Calculated properties

Crystal	Space group	Case	Theory	Remark	Result
Cs3La3Si2I4	No. 9	calcium incorporated on the lanthanum sublattice (site 1 of 3), 1 in 6	DFT-PBEsol	doubtful	net spin moment of the cell 0.000 μB; largest spin moment on one atom 0.000 μB
CdCl2	-	indium incorporated on the cadmium sublattice in a sheet, 14.3% In	HSE06@PBE	doubtful	net spin moment of the cell 1 μB; largest spin moment on one atom 0.274 μB
MnCr2O4	No. 216	neutral manganese-site vacancy (site 2 of 2), 28-atom cell	PBE+U	-	net spin moment of the cell 27 μB; largest spin moment on one atom 4.497 μB
AsI3	-	cadmium incorporated on the arsenic sublattice in a sheet, 1 in 8	hybrid DFT (HSE06)	doubtful	net spin moment of the cell 1 μB
ordered HfS0.5Se1.5	No. 156	arsenic incorporated on the sulfur sublattice, 1 in 4	PBE+D3(BJ)	doubtful	net spin moment of the cell 0.141 μB; largest spin moment on one atom 0.014 μB
4H-SiC	-	neutral carbon self-interstitial, 72-atom cell	DFT (r2SCAN)	-	net spin moment of the cell 2 μB; largest spin moment on one atom 0.241 μB
Mg3S2Te	No. 156	aluminum incorporated on the magnesium sublattice (next to 1 S and 3 Te), 1 in 12	DFT (LDA)	doubtful	net spin moment of the cell 0.000 μB; largest spin moment on one atom 0.000 μB
ordered Ga0.6Al0.4N	No. 160	neutral aluminum-site vacancy (site 2 of 2), 40-atom cell	DFT (LDA)	doubtful: the moment doesn't fit the electron count, so bands are partly filled on this k-mesh	net spin moment of the cell 1.876 μB; largest spin moment on one atom 0.634 μB
rutile GeO2	-	boron incorporated on the germanium sublattice, 1 in 8	PBE+D3(BJ)	doubtful: the moment doesn't fit the electron count, so bands are partly filled on this k-mesh	net spin moment of the cell 0.656 μB; largest spin moment on one atom 0.111 μB
GeSiO4	C2	Bi substituting for Ge, 1 in 6	DFT-PBEsol	-	net spin moment of the cell 1 μB; largest spin moment on one atom 0.175 μB
Cd5ZnSeTe5	No. 156	antimony incorporated on the tellurium sublattice (site 4 of 5), 1 in 15	DFT (r2SCAN)	doubtful: the moment doesn't fit the electron count, so bands are partly filled on this k-mesh	net spin moment of the cell 0.556 μB; largest spin moment on one atom 0.110 μB
beta-Si3N4	P63/m	B substituting for Si, 16.7% B	DFT (LDA)	doubtful: the moment doesn't fit the electron count, so bands are partly filled on this k-mesh	net spin moment of the cell 0.591 μB; largest spin moment on one atom 0.300 μB
Ga3Te2Se	-	antimony incorporated on the tellurium sublattice (site 4 of 4) in a sheet, 1 in 12	DFT (LDA)	doubtful	net spin moment of the cell 0.441 μB; largest spin moment on one atom 0.136 μB
NaLiAsPN4	No. 82	carbon incorporated on the nitrogen sublattice, 1 in 16	DFT-PBEsol	-	net spin moment of the cell 1 μB; largest spin moment on one atom 0.338 μB
orthorhombic SrH2	-	neutral lithium interstitial, 24-atom cell	PBE+D4	doubtful: the moment doesn't fit the electron count, so bands are partly filled on this k-mesh	net spin moment of the cell 0.731 μB; largest spin moment on one atom 0.167 μB
YAl3O6	C2/m	neutral Al vacancy (6-fold site), 30-atom cell	DFT-PBE	-	net spin moment of the cell 3 μB; largest spin moment on one atom 0.349 μB